First-principles data

Calculations on TiTaRu2 (space group P4/mmm) with PBE yield a ΔHf of -0.55 eV atom⁻¹.
Calculations on W2Mo2SSe7 (space group Cm) (ε_biax = -0.75% in the (100) plane) with GFN1-xTB (tight binding) yield a hole eff. mass (directional harmonic avg.) of 0.727 m_e, an elastic strain energy of 1.218 meV/atom and an average in-plane stress (tensile positive) of -1.382 GPa.